Computed values

| formula | case | theory | remark | result |
|---|---|---|---|---|
| perovskite SrHfO3 with 2 Al for Hf and 1 O vacancy in 8 formula units | lowest arrangement found, stress-free, space group Amm2 | HSE06 on r²SCAN+rVV10 geometries | not checked against measurements | calculated energy band gap 4.92 eV |
| missing O atom near the interface of amorphous Al2O3 with amorphous InGaZn4O7 | 6.4 Å into the amorphous InGaZn4O7 from interface 1, total charge 0, reaction: the O vacancy + H2 → 2 H on its cations | r²SCAN | one path at one site in one model; not checked against measurements | formation energy of the initial state from the neutral site and gas-phase H2 0.33 eV; ΔETS vs. neutral site + H2(g) 1.26 eV; energy of the final state with respect to the neutral site plus free H2 0.05 eV |
| bare noncrystalline HfO2 | reaction aniline → NHPh* + H* (by N-H scission), supercell area 1.19 nm², p_gas = 10 Pa | transition-state theory on rev-vdW-DF2//r²SCAN+rVV10 | this method missed its lab check on sticking probabilities; one patch of a glass that a learned potential made; the product can fall back, so it assumes a further step that takes 1 s | log10 of the net rate per site in s⁻¹ at 150 °C, for this reaction in the absence of competing ones -0.5; log10 of the net rate per site in s⁻¹ at 250 °C, for this reaction in the absence of competing ones -0.3; log10 of the net rate per site in s⁻¹ at 350 °C, for this reaction in the absence of competing ones -0.4; log10 of the net rate per site in s⁻¹ at 450 °C, for this reaction in the absence of competing ones -1.8 |
| the reactant complex of the gas-phase ligand exchange WF6 + SiH3N(CH3)2 → W(N(CH3)2)F5 + SiH3F | singlet | ωB97M-V//ωB97X-D3(BJ) | not checked against measurements | enthalpy change from the free reactants at 298 K -26.0 kJ/mol |